Computed values

## the reaction Ta(CH3CH(CH2)CH3)Br4* + H* → TaBr4* + CH3CH(CH3)CH3* on Al-terminated Al3Ta(110)
harmonic transition-state theory on r2SCAN+rVV10//rev-vdW-DF2 results
remark: the same calculation in rev-vdW-DF2 missed its lab check on barriers
log10 of the forward rate constant in site⁻¹ s⁻¹ at 200 °C and unit coverages: 6.0
log10 of the forward rate constant in site⁻¹ s⁻¹ at 300 °C and unit coverages: 7.4
log10 of the forward rate constant in site⁻¹ s⁻¹ at 400 °C and unit coverages: 8.3
log10 of the reverse rate coefficient in s⁻¹ per surface site at 300 °C, for unit coverages of the reacting species: -7.5

## amorphous In-Ga-Zn oxide (In:Ga:Zn = 1:3:6), O atom (bonded to 1 In and 3 Zn; 3.40 Å from the defect) at interstitial H (charge -1; as a hydroxyl; nearest metals Zn at 2.5 Å, Zn at 2.6 Å, In at 2.7 Å, Ga at 3.0 Å and Zn at 3.0 Å)
r²SCAN results
remark: such values missed their lab check; a learned potential made the glass; it may ionize in a larger cell; metals trap two of the electrons, and in HSE06 such forms are almost never as stable as charge +1; includes a lasting rearrangement of the glass
¹⁷O NMR quadrupolar coupling parameter C_Q: -2.59 MHz
quadrupolar asymmetry: 0.56